Computed values

With r2SCAN+rVV10, we obtain for a free-standing (010) film of 6 cation layers cut from monoclinic (P21/c) HfO2 (with 2 × (O added as a peroxide) on each face per 26 Å² cell) (remark: not checked against measurements) a surface energy (mean of both faces, relative to the crystal and free O2 at 0 K) of 1.73 J m-2, a total energy referenced to the bulk monoclinic (P21/c) crystal and isolated O₂ molecules at T = 0 K of 473.6 meV per cation, a ΔE_rxn for bare film + O₂ → surface peroxide, per O added (negative if exothermic) of -0.056 eV, an absolute difference in E_vac between the top and bottom surfaces of 0.01 eV and a ΔIP vs. bare film (bulk VBM reference, mean of both surfaces) of -0.11 eV.
Calculations on H₂O₂-mediated cleavage of the Ti–N bond in aqueous solution (O–O bond preserved, oxidised titanium nitride surface modelled as a Ti(OH)₃-NHTi(OH)₃ cluster) (with 3 extra explicit water molecules and 1 M etchant, route where the new group first attaches to the metal) with ωB97M-V/SMD//B3LYP-D4 (remark: this method missed its lab check; in ωB97M-V/SMD it lies below a neighboring minimum, so is no barrier from that side; includes the metal's uptake of water; the metal may hold too few waters; forms with a further bridge, which can be much lower, were left out) yield a G_rel of TS3 (Ti–O formation + H transfer, 25 °C, zero at isolated reactants) of -25.6 kJ/mol.